Computed values

α-cristobalite SiO2(101) with a single-silanol density of 4.9 nm⁻², band of the bend of OH bonded to two Hf (mixed with the motion of the slab's own bonds; the higher in wavenumber of 2 such; one mode per cell) at the reacting site after the step Hf-O-H* + Hf(NMe2)4 → Hf-O-Hf(NMe2)3* + HNMe2 (earlier: HfCl4 binds at O-H and loses Cl as HCl, then H2O replaces the grafted group's Cl with OH, releasing HCl (three times)), in-plane cell area of 1.6 nm²
functional: r²SCAN+rVV10
remark: not checked against measurements; the product may have lower forms; less sure, as it couples to atoms that were held
out-of-plane IR intensity per cell: 0.9 km/mol

a-InGaZnO4 terminated by OH at an areal density of 6.9 nm⁻², band of the bend of OH bonded to Ga and In (the highest in wavenumber of 4 such; one mode per cell) at the reacting site before the step O-H* + O-WF5* → (O)2WF4* + HF (earlier: WF6 binds at O-H and loses F as HF), in-plane cell area of 1.2 nm²
functional: rev-vdW-DF2
remark: not checked against measurements; one small patch, and a learned potential made the glass
out-of-plane IR intensity per cell: 3.5 km/mol

β-Si3N4(0001) with 6.0 NH2 and 6.0 NH per nm², band of the Si-N stretch of NH2 bonded to Si (mixed with the motion of the slab's own bonds; the lower in wavenumber of 2 such; one mode per cell) at the reacting site after the step Ru(chd)(CO)3 → Ru(chd)(CO)2* + CO (chd = 1,3-cyclohexadiene), 1.5 nm² cell
functional: rev-vdW-DF2
remark: not checked against measurements; the product may have lower forms
out-of-plane IR intensity per cell: 18 km/mol